gaseous Al(NMe3)⁺, singlet, cation of: (trimethylamine)aluminium by ωB97X-D3(BJ) -> internuclear separation R(Al–N) 2.071 Å
the intermediate in the aqueous cleavage of the Al-N bond of [Al(OH)3-NH2]⁻ (a cluster model of AlN in an alkali) by HCl, 3 further explicit waters, etchant at 1 mol/L, its parts already together, a path on which the metal first binds the new group; at this point: with the bond whole and a new group other than water on the metal by B3LYP-D4/C-PCM -> r(Al–N_leaving) 2.035 Å, length of the new Al-Cl bond 2.490 Å, angle subtended at the central atom by the added group and the leaving group 180 °
gas-phase reaction Al(CH3CH(CH3)O)(CH3)2 + Si(NH2)4 → Al(NHSi(NH2)3)(CH3)2 + CH3CH(CH3)OH, second reactant: a molecular model of an amino group; surface modeled: silicon nitride by ωB97X-D3(BJ) (remark: the new group bends back onto the metal, which a surface may not allow) -> new Al–N bond length in the first product 1.86 Å, Mayer bond index for the Al-N bond formed in the first product 0.82, Hirshfeld stockholder charge on the first product's aluminum atom 0.47 e
Al-N scission intermediate (AlN model cluster: Al(OH)2(H2O)-NHAl(OH)2(H2O), etchant: HCl, solvent: water), 3 further explicit waters, etchant at 1 mol/L, its parts already together, a path on which the metal first binds the new group; at this point: with the bond whole and a new group other than water on the metal by B3LYP-D4/C-PCM -> r(Al–N_leaving) 1.922 Å, length of the new Al-Cl bond 2.215 Å, angle subtended at the central atom by the added group and the leaving group 114 °
second transition state in the aqueous cleavage of the Al-N bond of Al(OH)2(H2O)-NHAl(OH)2(H2O) (a cluster model of AlN) by acetic acid, 3 further explicit waters, etchant at 1 mol/L, a path on which the metal first binds the new group; at this point: Al-N breaks and H transfer by B3LYP-D4/C-PCM -> r(Al–N_leaving) 2.970 Å, absolute value of the imaginary frequency 90 cm^-1
gas-phase reaction Al(CH3)3 + Si(NH2)(OSiH3)3 → Al(CH3)2(NH2) + Si(CH3)(OSiH3)3, second reactant: a molecular model of an amino group on oxide; surface modeled: silicon oxynitride by ωB97X-D3(BJ) -> new Al–N bond length in the first product 1.78 Å, Mayer bond index for the Al-N bond formed in the first product 1.20, Hirshfeld stockholder charge on the first product's aluminum atom 0.58 e, Si–C internuclear separation for the new bond in the second-listed product 1.84 Å, Si–C Mayer bond order in the second product (new bond) 1.22, net charge on the second product's reaction-site silicon from Hirshfeld population analysis 0.57 e
intermediate of the gas-phase ligand exchange Nb((CH3)3CN)(N(CH3)2)3 + AlH3 → NbH((CH3)3CN)(N(CH3)2)2 + AlH2(N(CH3)2), singlet spin state, old bonds retained alongside the new by ωB97X-D3(BJ) -> Al–N separation for the bond created by the reaction 1.92 Å, Mayer bond order of the Al–N bond formed in the reaction 0.66
gaseous Al(N(CH3)2)2F by PBE0-D3(BJ) -> aluminum-nitrogen bond length (central atom to ligand atom) 1.764 Å, aluminum-fluorine bond length (central atom to ligand atom) 1.656 Å, IAO atomic charge at the Al centre 1.39 e, Bader charge on the central Al 2.47 e
gaseous Al(NCO)⁻, doublet, anion of: (isocyanato)aluminium by ωB97X-D3(BJ) (remark: more diffuse functions might bind the anion more) -> internuclear separation R(Al–N) 1.905 Å
intermediate of the gas-phase ligand exchange Cu(iPr-amd) + Al(CH3)3 → Cu(CH3) + Al(iPr-amd)(CH3)2, singlet, with both the old and the new bonds; iPr-amd: N,N'-diisopropylacetamidinate by ωB97X-D3(BJ) -> Al–N separation for the bond created by the reaction 1.97 Å, Mayer bond order of the Al–N bond formed in the reaction 0.64
transition state of the gas-phase ligand exchange SiH3N(CH3)2 + Al(CH3)3 → SiH3CH3 + Al(N(CH3)2)(CH3)2, on the singlet potential energy surface by ωB97X-D3(BJ) -> bond-forming Al···N distance 1.90 Å, Mayer bond index for the forming Al-N bond 0.63
reactant complex of the gas-phase ligand exchange Si(CH3)3(N(CH3)2) + AlCl3 → SiCl(CH3)3 + Al(N(CH3)2)Cl2, spin multiplicity 1 by ωB97X-D3(BJ) -> Al–N separation for the bond created by the reaction 1.98 Å, Mayer bond order of the Al–N bond formed in the reaction 0.63
the second transition state in the aqueous cleavage of the Al-N bond of Al(OH)2(H2O)-NHAl(OH)2(H2O) (a cluster model of AlN) by NH3, 3 further explicit waters, etchant at 1 mol/L, a path on which the metal first binds the new group; at this point: Al-N breaks by B3LYP-D4/C-PCM -> r(Al–N_leaving) 2.988 Å, absolute value of the imaginary frequency 150 cm^-1
gas-phase ligand exchange Al(CH3CH(CH3)O)(CH3)2 + SiH3N(CH3)2 → Al(CH3CH(CH3)O)(N(CH3)2)(CH3) + SiH3CH3 by ωB97X-D3(BJ) -> new Al–N bond length in the first product 1.77 Å, Mayer bond index for the Al-N bond formed in the first product 1.15, Hirshfeld stockholder charge on the first product's aluminum atom 0.60 e, Si–C internuclear separation for the new bond in the second-listed product 1.87 Å, Si–C Mayer bond order in the second product (new bond) 1.10, partial atomic charge of silicon in the second product (Hirshfeld method) 0.31 e
first transition state for cleavage of the Al–N bond in the AlN cluster model Al(OH)2(H2O)-NHAl(OH)2(H2O) by H2PO4⁻ in aqueous solution, 3 further explicit waters, etchant at 1 mol/L, a path on which the metal first binds the new group; at this point: Al-O forms by B3LYP-D4/C-PCM -> r(Al–N_leaving) 1.898 Å, absolute value of the imaginary frequency 65 cm^-1, d(Al–O) of the forming bond 2.930 Å, entering group–reaction centre–leaving group angle 72 °
gaseous Al(NH2)3, name: triamidoaluminium by ωB97X-D3(BJ) -> centre-to-ligand Al–N distance 1.775 Å, θ(N–Al–N) 120 °
the gas-phase protolysis AlCl3 + (CH3)2NNH2 → Al(CH3N(CH3)NH)Cl2 + HCl by ωB97X-D3(BJ) -> new Al–N bond length in the first product 1.79 Å, Mayer bond index for the Al-N bond formed in the first product 1.52, Hirshfeld stockholder charge on the first product's aluminum atom 0.48 e, H–Cl internuclear separation for the new bond in the second-listed product 1.28 Å, H–Cl Mayer bond order in the second product (new bond) 0.99
the first transition state in the aqueous cleavage of the Al-N bond of Al(OH)2(H2O)-NHAl(OH)2(H2O) (a cluster model of AlN) by H2O2 (keeping its O-O bond), 3 further explicit waters, etchant at 1 mol/L, a path on which the metal first binds the new group; at this point: Al-O forms by B3LYP-D4/C-PCM -> r(Al–N_leaving) 1.895 Å, absolute value of the imaginary frequency 70 cm^-1, d(Al–O) of the forming bond 2.900 Å, entering group–reaction centre–leaving group angle 77 °
intermediate of the gas-phase ligand exchange Cu(iPr-amd) + AlCl3 → CuCl + Al(iPr-amd)Cl2, singlet, with both the old and the new bonds; iPr-amd: N,N'-diisopropylacetamidinate by ωB97X-D3(BJ) -> Al–N separation for the bond created by the reaction 1.88 Å, Mayer bond order of the Al–N bond formed in the reaction 0.84
first intermediate in Al–N bond rupture by aqueous HF2⁻ attack on an Al(OH)2(H2O)–NHAl(OH)2(H2O) cluster representing AlN, 3 further explicit waters, etchant at 1 mol/L, a path on which the metal first binds the new group; at this point: with the bond whole and a new group other than water on the metal by B3LYP-D4/C-PCM -> r(Al–N_leaving) 1.899 Å, length of the new Al-F bond 1.707 Å, angle subtended at the central atom by the added group and the leaving group 108 °
intermediate in the aqueous cleavage of the Al-N bond of [Al(OH)3-NH2]⁻ (a cluster model of AlN in an alkali) by HF, 3 further explicit waters, etchant at 1 mol/L, a path on which the metal first binds the new group; at this point: with the bond whole and a new group other than water on the metal by B3LYP-D4/C-PCM -> r(Al–N_leaving) 2.081 Å, length of the new Al-F bond 1.806 Å, angle subtended at the central atom by the added group and the leaving group 179 °
gas-phase metathesis of AlCl3 with SiH3N(CH3)2 to form Al(N(CH3)2)Cl2 and SiH3Cl by ωB97X-D3(BJ) -> new Al–N bond length in the first product 1.75 Å, Mayer bond index for the Al-N bond formed in the first product 1.25, Hirshfeld stockholder charge on the first product's aluminum atom 0.55 e, Si–Cl internuclear separation for the new bond in the second-listed product 2.05 Å, Si–Cl Mayer bond order in the second product (new bond) 1.13, partial atomic charge of silicon in the second product (Hirshfeld method) 0.34 e
transition state of the gas-phase ligand exchange Ti(N(CH3)2)4 + Al(CH3)3 → Ti(N(CH3)2)3(CH3) + Al(N(CH3)2)(CH3)2, on the singlet potential energy surface by ωB97X-D3(BJ) -> bond-forming Al···N distance 1.82 Å, Mayer bond index for the forming Al-N bond 0.95
reactant complex of the gas-phase ligand exchange SiH(N(CH3)2)3 + AlH3 → SiH2(N(CH3)2)2 + AlH2(N(CH3)2), spin multiplicity 1 by ωB97X-D3(BJ) -> Al–N separation for the bond created by the reaction 2.03 Å, Mayer bond order of the Al–N bond formed in the reaction 0.52
third transition state in the aqueous cleavage of the Al-N bond of Al(OH)2(H2O)-NHAl(OH)2(H2O) (a cluster model of AlN) by H2O2 (keeping its O-O bond), 3 further explicit waters, etchant at 1 mol/L, a path on which the metal first binds the new group; at this point: Al-N breaks and H transfer by B3LYP-D4/C-PCM -> r(Al–N_leaving) 3.042 Å, absolute value of the imaginary frequency 99 cm^-1
the product complex of the gas-phase ligand exchange Ti(N(CH3)2)4 + AlCl3 → Ti(N(CH3)2)3Cl + Al(N(CH3)2)Cl2, singlet by ωB97X-D3(BJ) -> Al–N separation for the bond created by the reaction 1.86 Å, Mayer bond order of the Al–N bond formed in the reaction 0.80
an intermediate of the gas-phase ligand exchange Cu(iPr-amd) + AlH(CH3)2 → CuH + Al(iPr-amd)(CH3)2, singlet, with both the old and the new bonds; iPr-amd: N,N'-diisopropylacetamidinate by ωB97X-D3(BJ) -> Al–N separation for the bond created by the reaction 1.97 Å, Mayer bond order of the Al–N bond formed in the reaction 0.65
reactant complex of the gas-phase ligand exchange Ti(N(CH3)2)4 + AlH3 → TiH(N(CH3)2)3 + AlH2(N(CH3)2), spin multiplicity 1 by ωB97X-D3(BJ) -> Al–N separation for the bond created by the reaction 1.99 Å, Mayer bond order of the Al–N bond formed in the reaction 0.54